DFT results

the reaction N2H4* → NH2NH* + H* on Rh(111) precovered with 3.0 CH2CHCH2 per nm², 1.01 nm² cell by harmonic transition-state theory on optB88-vdW//rev-vdW-DF2 (remark: the same calculation in rev-vdW-DF2 missed its lab check on clean surfaces' barriers; any barrier to entering the layer is left out) -> log10 of the probability of reaction per impinging gas molecule at 300 °C, provided the layer does not block it -0.6
reaction Ru(Me-amd)2(CO)2* → Ru(Me-amd)2(CO)* + CO* on Ru(0001) precovered with 10.1 H per nm², 1.59 nm² cell, Me-amd: N,N'-dimethylacetamidinate by harmonic transition-state theory on rev-vdW-DF2 (remark: this method missed its lab check on clean surfaces' barriers; the search may have missed a lower arrangement of the layer; any barrier to entering the layer is left out; may be too fast, as any rise to the separated fragments isn't counted) -> log10 of the probability of reaction per impinging gas molecule at 300 °C, provided the layer does not block it 0.0
surface reaction MoO2Cl2_ads → MoOCl2_ads + O_ads on Mo(110) with 10.7 × 10¹⁴ cm⁻² of preadsorbed H, supercell area of 1.12 nm² by harmonic transition-state theory on optB88-vdW//rev-vdW-DF2 (remark: the same calculation in rev-vdW-DF2 missed its lab check on clean surfaces' barriers; the layer rearranges into a higher form than its reference, and a lower one may exist; may be too fast, as any rise to the separated fragments isn't counted) -> log10 of the probability of reaction per impinging gas molecule at 300 °C, provided the layer does not block it 0.0
reaction HI* → H* + I* on Al/Ni-terminated NiAl(110) precovered with 4.3 I per nm², supercell area of 0.94 nm² by harmonic transition-state theory on optB88-vdW//rev-vdW-DF2 (remark: the same calculation in rev-vdW-DF2 missed its lab check on clean surfaces' barriers; any barrier to entering the layer is left out) -> log10 of the probability of reaction per impinging gas molecule at 300 °C, provided the layer does not block it -0.1
SiI2* → SiI* + I* on the Si-terminated tetragonal MoSi2(112) surface by harmonic transition-state theory on rev-vdW-DF2 (remark: this method missed its lab check on barriers) -> log10 γ at 300 °C, γ = reaction probability per gas-surface collision 0.0
surface reaction IrF6_ads → IrF5_ads + F_ads on Ir(111) with 11.6 × 10¹⁴ cm⁻² of preadsorbed Al, supercell area of 1.03 nm² by harmonic transition-state theory on rev-vdW-DF2 (remark: this method missed its lab check on clean surfaces' barriers; the surface itself rearranges; the search may have missed a lower arrangement of the layer; no saddle was found on the path; may be too fast, as any rise to the separated fragments isn't counted; further bonds break past the saddle) -> log10 γ at 300 °C, γ = reaction probability per gas-surface collision 0.0
decomposition of chemisorbed or physisorbed HCN to surface-bound CN and H on Hf/N-terminated HfN(100) by harmonic transition-state theory on RPBE//rev-vdW-DF2 -> log10 γ at 300 °C, γ = reaction probability per gas-surface collision 0.0
reaction AlH(CH3)2* → Al(CH3)2* + H* on Al-terminated θ-CuAl2(001) precovered with 6.8 CH3 per nm², supercell area of 1.46 nm² by harmonic transition-state theory on r2SCAN+rVV10//rev-vdW-DF2 (remark: the same calculation in rev-vdW-DF2 missed its lab check on clean surfaces' barriers; the barrier may be too high, as the path starts above the reactants' lowest state; the surface itself rearranges; the layer rearranges into a higher form than its reference, and a lower one may exist) -> log10 of the probability of reaction per impinging gas molecule at 300 °C, provided the layer does not block it -1.7
reaction HBr* → Br* + H* on Si-terminated C54-TiSi2(111) precovered with 18.4 Si per nm², supercell area of 1.36 nm² by harmonic transition-state theory on optB88-vdW//rev-vdW-DF2 (remark: the same calculation in rev-vdW-DF2 missed its lab check on clean surfaces' barriers; the surface itself rearranges; the layer rearranges into a lower form than its reference; the layer is metastable; a lower path, on which other bonds change too, may exist) -> log10 γ at 300 °C, γ = reaction probability per gas-surface collision 0.0